{"compound": "CHOH(ads) → COH(ads) + H(ads) on the Rh(100) surface", "method": "optB88-vdW//rev-vdW-DF2", "remark": "not checked against measurements", "energy of reaction with all species adsorbed separately [eV]": -0.59}
{"compound": "CH2OH(ads) → HCHO(ads) + H(ads) on the Ir(100) surface", "method": "RPBE//rev-vdW-DF2", "remark": "not checked against measurements", "energy of reaction with all species adsorbed separately [eV]": -0.15}